Computed values

According to DFT-r2SCAN, pyrite-type NiSe2 in Pa-3 has a highest mode slope of 1.2 cm-1/GPa, a highest mode Gruneisen parameter of 0.35, a least Gruneisen parameter of modes from 50 cm-1 of 0.04 and a bulk modulus of 77 GPa.
According to DFT-r2SCAN, Ag₂InSm in No. 225 has a mean phonon frequency (Sm) of 105 cm-1, a mean phonon frequency (Ag) of 82 cm-1 and a mean phonon frequency (In) of 97 cm-1.
At the r2SCAN + SOC level, Hf₂S₆Ti in No. 12 (remark: The undoped crystal's own electrons and holes change the coefficient by 10 μV/K or more up to 10¹⁸ per cm³ at 600 K and up to 10¹⁹ at 900 K, and the second set's often at heavier doping and lower temperature too. Those values hang on the gap, and on giving electrons and holes the same relaxation time. r2SCAN usually makes a gap too narrow. HSE06 gives these bands a gap of 1.28 eV) shows a undoped Seebeck coefficient (best conducting, 600 K) of -432 μV/K, a undoped Seebeck coefficient (best conducting, 900 K) of -228 μV/K, a undoped Seebeck coefficient (second, 600 K) of 627 μV/K, a undoped Seebeck coefficient (second, 900 K) of 461 μV/K, a undoped Seebeck coefficient (third, 600 K) of 362 μV/K and a undoped Seebeck coefficient (third, 900 K) of 265 μV/K.
At the r2SCAN + SOC level, Ge5Te4S in Imm2 (remark: The undoped crystal's own electrons and holes change the coefficient by 10 μV/K or more up to 10¹⁹ per cm³ at 600 K and up to 10¹⁹ at 900 K, and the second set's often at heavier doping and lower temperature too. Those values hang on the gap, and on giving electrons and holes the same relaxation time. r2SCAN usually makes a gap too narrow. HSE06 gives these bands a gap of 0.47 eV) shows a undoped conductivity over relaxation time (c, 300 K) of 0.011 ×10¹⁸ per Ω m s, a undoped conductivity over relaxation time (c, 600 K) of 0.43 ×10¹⁸ per Ω m s and a undoped conductivity over relaxation time (c, 900 K) of 1.9 ×10¹⁸ per Ω m s.